Formula	Functional	Remark	Cahill–Pohl κ_min at 300 K [W/m·K]	High-temperature minimum thermal conductivity (Cahill model) [W/m·K]	Longitudinal acoustic (LA) sound velocity v_LA [km/s]	v_T [km/s]
amorphous silicon strontium oxide (Sr/(Si+Sr) = 0.39)	r2SCAN+rVV10	a learned potential made the glass	0.88	0.97	4.97	2.72
amorphous silicon sodium calcium oxide (Si₀.₈₂Na₀.₁₂Ca₀.₀₆O₁.₇₆)	r2SCAN+rVV10	a learned potential made the glass	1.0	1.1	5.59	3.29